The complex formed by an oxygen-site vacancy and interstitial hydrogen in HfZrO4 in Pc, no. 7 (orthorhombic (polar), (001) planes occupied alternately by Hf and Zr, defect charge -1, O site with CN = 4, C1 local symmetry) was studied in PBEsol at r2SCAN's lattice, where its hydrogen–hafnium bond distance in the defect center equals 1.997 angstrom. Within HSE06 at r2SCAN's lattice, the complex formed by fluorine at the oxygen position and interstitial hydrogen in m-HfO2 (charge state -2, 4-fold coordinated O site, C1 symmetry) is found to have a minimum H-Hf bond distance at the defect site of 1.928 angstrom and a minimum F-Hf bond distance at the defect site of 2.082 angstrom.